According to TM, the (11-20) surface of ilmenite-type ZnSiO3 (R-3) (9.5 Å film) has an ionisation energy of 7.12 eV.

According to HSE06 hybrid DFT, the InGa<sub>2</sub>N<sub>2</sub>As(11-20) surface (P3m1, No. 156) (7.1 Å slab) has an ionisation energy of 5.39 eV.